First-principles data

OsTcHf2 (P4/mmm, #123) | r²SCAN | E_form: -0.67 eV/atom
CdBa2 (I4/mmm, #139) | r²SCAN | E_form: -0.26 eV/atom
VTiRb2Cl6 (P-3m1, #164) | r²SCAN+U | E_form: -1.97 eV/atom
TlRb5O4 (P2_1/m, #11) | r²SCAN | E_form: -1.19 eV/atom
Sb2OS2 (C2, #5) | r²SCAN+rVV10 | E_form: -0.46 eV/atom
γ-V2LiO5 | r²SCAN+U | E_form: -2.44 eV/atom
PdO2 (Pbcn, #60) | PBE | E_form: -0.31 eV/atom
KFeZr2Se5 (P21/m) | r²SCAN | E_form: -1.31 eV/atom